Compound	System	Method	Remark	Result
H-terminated Si(110) except at the reaction site	reaction GeH4(g) → GeH3* + H* (dissociative adsorption) at two bonded surface atoms (bare Si and bare Si), 1.25 nm² cell	transition-state theory on HSE06-D3(BJ)//r²SCAN+rVV10	r2SCAN+rVV10 missed its lab check on barriers	base-10 logarithm of the rate constant (s⁻¹) at 800 °C, with the adsorbed state as the initial state 10.2; base-10 logarithm of the rate constant (s⁻¹) at 1000 °C, with the adsorbed state as the initial state 10.5
(10-10) face of AlN with one F adsorbed on each topmost Al site and one H on each topmost N site	etch step *AlF + *NH + HF(g) + H2O(g) → *AlF-F + *NH-H + H2O(g) (HF splitting its H-F bond over AlF and NH, with H2O as the proton's relay), 0.93 nm² cell	transition-state theory on rev-vdW-DF2//r²SCAN+rVV10	not checked against measurements; the products lie above the transition state	log10 of the forward rate constant (s⁻¹) at 25 °C, starting from the adsorbed reactant -12.4; log10 of the forward rate constant (s⁻¹) at 250 °C, starting from the adsorbed reactant -2.3; log10 of the forward rate constant (s⁻¹) at 600 °C, starting from the adsorbed reactant 3.0
4H-SiC(0001) with single-bilayer steps and hydrogen passivation everywhere but the reaction site	reaction PH2* → PH* + H* (decomposition of an adsorbed fragment; the group's H moves to a surface C atom that is two bonds from its site) at two neighbouring atoms of a step's edge (C-PH2 and bare C), 2.62 nm² cell	transition-state theory on ωB97M-V//r²SCAN+rVV10 with a CCSD(T) cluster correction	r2SCAN+rVV10 missed its lab check on barriers	log10 k (s⁻¹) for barrier crossing from the initial state of the path, 1100 °C 10.7; log10 k (s⁻¹) for barrier crossing from the initial state of the path, 1350 °C 11.0; log10 k (s⁻¹) for barrier crossing from the initial state of the path, 1600 °C 11.3
amorphous SiO2 with 4.1 OH/nm²	reaction O-H* + SiH3(NEt2) → O-SiH3* + HNEt2 (first ligand exchange), 1.45 nm² cell	transition-state theory on ωB97M-V//r²SCAN+rVV10 with a CCSD(T) cluster correction	r2SCAN+rVV10 missed its lab check on barriers; one patch of a glass that a learned potential made; the products lie above the transition state	log10[k(100 °C)/s⁻¹], starting from an intermediate 8.6; log10[k(200 °C)/s⁻¹], starting from an intermediate 9.3; log10[k(300 °C)/s⁻¹], starting from an intermediate 9.8; log10[k(400 °C)/s⁻¹], starting from an intermediate 10.1
otherwise H-terminated Si0.5Ge0.5(001)-(2×1), coherently strained to Si (−2.0% strain)	reaction SiH2Cl2(g) → SiH2Cl* + Cl* (dissociative adsorption) at the two atoms of one dimer (bare Si and bare Si), 2.36 nm² cell	transition-state theory on r²SCAN+rVV10	this method missed its lab check on barriers; one random arrangement of the alloy	base-10 logarithm of the rate constant (s⁻¹) at 800 °C, with the adsorbed state as the initial state 11.4; base-10 logarithm of the rate constant (s⁻¹) at 1000 °C, with the adsorbed state as the initial state 11.5
H-terminated Ge(001)-(2×1)	reaction H* + H* → H2(g) (recombinative desorption; both atoms leave one Ge atom) with both atoms from the first of two neighbouring top atoms that aren't dimerised (GeH-H and SnH-H), 2.56 nm² cell	transition-state theory on rev-vdW-DF2//r²SCAN+rVV10	r2SCAN+rVV10 missed its lab check on barriers	base-10 logarithm of the barrier-crossing rate constant in s⁻¹ at 300 °C 1.2; base-10 logarithm of the barrier-crossing rate constant in s⁻¹ at 400 °C 3.1; base-10 logarithm of the barrier-crossing rate constant in s⁻¹ at 500 °C 4.5
clean Si(001) 2×1	reaction BH3(g) → BH2* + H* (dissociative adsorption; BH2 goes to the Si atom and H to the P atom) at the two atoms of one dimer (bare Si and bare P), 2.36 nm² cell	transition-state theory on RPBE//r²SCAN+rVV10	r2SCAN+rVV10 missed its lab check on barriers; a lower path may exist	base-10 logarithm of the rate constant (s⁻¹) at 400 °C, with the adsorbed state as the initial state 6.9; base-10 logarithm of the rate constant (s⁻¹) at 600 °C, with the adsorbed state as the initial state 8.6; base-10 logarithm of the rate constant (s⁻¹) at 800 °C, with the adsorbed state as the initial state 9.6; base-10 logarithm of the rate constant (s⁻¹) at 1000 °C, with the adsorbed state as the initial state 10.3
strained Si(001)-2x1:H (+3.0% in-plane, negative for compression)	reaction Sn (second layer) + Si (top layer) → Sn (top layer) + Si (second layer) (direct exchange between the top two layers; the two bonded atoms swap places directly, with no adatom or vacancy to help), 2.51 nm² cell	transition-state theory on HSE06-D3(BJ)//r²SCAN+rVV10	not checked against measurements	base-10 logarithm of the barrier-crossing rate constant in s⁻¹ at 400 °C -9.0; base-10 logarithm of the barrier-crossing rate constant in s⁻¹ at 600 °C -3.7; base-10 logarithm of the barrier-crossing rate constant in s⁻¹ at 800 °C -0.4; base-10 logarithm of the barrier-crossing rate constant in s⁻¹ at 1000 °C 1.9
W(110) with its terrace covered by 0.9 Cl per nm²	etch step *WOCl + *Cl → WOCl2(g) (the W is an adatom, and takes Cl from the terrace), 1.13 nm² cell	transition-state theory on rev-vdW-DF2//r²SCAN+rVV10	not checked against measurements; a higher saddle may lie on the way; a lower path may exist; the products lie above the transition state	log10 of the first-order rate constant k (s⁻¹) for crossing the barrier at 25 °C -8.5; log10 of the first-order rate constant k (s⁻¹) for crossing the barrier at 250 °C 0.8; log10 of the first-order rate constant k (s⁻¹) for crossing the barrier at 600 °C 5.7
H-covered Si(001)-2×1, with one As atom just under the site	reaction H* + H* → H2(g) (recombinative desorption) at neighbouring atoms of two dimers in one row (Si-H and Si-H), 2.36 nm² cell	transition-state theory on RPBE//r²SCAN+rVV10	r2SCAN+rVV10 missed its lab check on barriers	base-10 logarithm of the barrier-crossing rate constant in s⁻¹ at 400 °C 2.9; base-10 logarithm of the barrier-crossing rate constant in s⁻¹ at 600 °C 5.3; base-10 logarithm of the barrier-crossing rate constant in s⁻¹ at 800 °C 6.8; base-10 logarithm of the barrier-crossing rate constant in s⁻¹ at 1000 °C 7.9
clean Mo(110)	reaction NMe2* + H* → HNMe2 (ligand's removal by adsorbed hydrogen; following HNMe2 → NMe2* + H*), 1.12 nm² cell	transition-state theory on r²SCAN+rVV10	not checked against measurements; the products lie above the transition state	base-10 logarithm of the barrier-crossing rate constant in s⁻¹ at 100 °C -9.9; base-10 logarithm of the barrier-crossing rate constant in s⁻¹ at 200 °C -5.0; base-10 logarithm of the barrier-crossing rate constant in s⁻¹ at 300 °C -1.7; base-10 logarithm of the barrier-crossing rate constant in s⁻¹ at 400 °C 0.5
β-phase Si3N4 (0001) surface functionalized with OH at 6.0 groups/nm² and NH at 6.0 groups/nm²	etch step (*N)2(*NH)SiF + HF(g) + H2O(g) → (*N)2SiF2···*NH2 + H2O(g) (HF adding across the Si-N back bond (to *NH), with H2O as the proton's relay), 1.50 nm² cell	transition-state theory on HSE06-D3(BJ)//r²SCAN+rVV10	r2SCAN+rVV10 missed its lab check on barriers; a higher saddle may lie on the way; a lower path may exist; the surface is metastable, as it has a lower form	log10 of the forward rate constant (s⁻¹) at 25 °C, starting from the adsorbed reactant -19.0; log10 of the forward rate constant (s⁻¹) at 250 °C, starting from the adsorbed reactant -6.3; log10 of the forward rate constant (s⁻¹) at 600 °C, starting from the adsorbed reactant 0.4
clean Si(001)-(2×1) surface with one Ga substituted just below the reaction site	reaction Si2H6(g) → Si2H5* + H* (dissociative adsorption) at the two atoms of one dimer (bare Si and bare Si), 2.36 nm² cell	transition-state theory on rev-vdW-DF2//r²SCAN+rVV10	r2SCAN+rVV10 missed its lab check on barriers	base-10 logarithm of the rate constant (s⁻¹) at 800 °C, with the adsorbed state as the initial state 11.3; base-10 logarithm of the rate constant (s⁻¹) at 1000 °C, with the adsorbed state as the initial state 11.4